Computed values

According to RPBE, Fe2 cluster on Rh(111) (lowest-energy isomer identified, without surface reaction) (remark: the same calculation in r2SCAN+rVV10 missed its lab check) has an energy gain per atom on clustering of isolated adatoms (positive if clustering is favorable) of 0.07 eV, a ΔE for detaching one adatom to infinite separation on the surface of 0.13 eV, an E_f/atom, referenced to the bulk metal of 0.64 eV and an average energy per atom needed to remove all atoms of the cluster from the surface to vacuum as free atoms of 3.63 eV.